Simulation summary

## amorphous Al23Si14.7O59.2N3.1
r2SCAN with HSE06's shift results
remark: a learned potential made the glass
computed Tauc optical gap: 5.82 eV
index of refraction at 633 nm: 1.624

## amorphous Te-Ge-Si (18 at.% Ge and 12 at.% Si, balance Te)
r2SCAN with HSE06's shift results
remark: a learned potential made the glass
index of refraction at 1550 nm: 3.870